DFT results

WTaN2 in P-6m2, neutral N-site vacancy, 36 atoms/cell | PBEsol | mean outward relaxation of the nearest neighbours around the defect -0.014 angstrom | largest displacement magnitude among host-lattice atoms 0.051 angstrom